Q: What does vdW-DF give for a (110)-oriented Hf<sub>4</sub>CuZn surface (space group P4/mmm, No. 123) (8.9 Å thick film) (remark: doubtful: it includes the strain energy of another functional's geometry)?
A: The surface energy is 1.98 J/m².